* tetragonal LiYO2 (space group I41/amd): DFT (PBE) formation energy per atom -2.91 eV per atom